Computed values

Compound	Space group	Case	Method	Remark	Result	experiment
LaBiO2Se	I4mm	-	r2SCAN+D4	-	magnetic moment 0.00 μ_B/atom	-
4 µm of 4H-Al3GaN4, doped to 2e15 cm⁻³	-	-	PBE bands corrected to HSE06 with PBE electron-phonon scattering, in energy-diffusion and device equations	-	breakdown voltage 1840 V; peak field Epk at the breakdown voltage 4.66 MV/cm	-
V3AlN	Cmcm	-	r2SCAN meta-GGA	-	site magnetic moment (max.) 0.41 Bohr magnetons; μ0M 0.00 T; magnitude of the spin polarisation of the Fermi-level density of states 0.0 %; E(lowest non-FM order) − E(FM) -4.9 meV per magnetic atom	-
HfPSe	P4/nmm	(100) face, alternate slab termination	r2SCAN meta-GGA	-	work function 4.58 eV	-
α-Li2O	-	-	HSE06, on the structure from r2SCAN, of the electrons alone	-	HSE06 refractive index 1.640; HSE06 birefringence 0.000	refractive index 1.644 (antifluorite (C1), at 589 nm)
Hg3TeO6	Ia-3	-	r2SCAN meta-GGA	-	magnetic moment 0.00 μ_B/atom	-
hydrogen in palladium with a vacancy concentration of 8 ppm at 125 °C	-	-	DFT (PBE)	-	hopping barrier 0.251 eV; trap binding energy 0.150 eV	-
NdSBr	P2_1/c	-	HSE06 hybrid DFT	4f levels left out	calculated smallest direct gap 3.55 eV	-